DFT results

Q: What does hybrid DFT (HSE06) give for Ba₄TlIn₃Sb₄ (space group Cm) (remark: doubtful: it includes the strain energy of another functional's geometry)?
A: The mixing enthalpy with respect to P63mc BaTlSb and P63mc BaInSb is 1.678 meV atom⁻¹.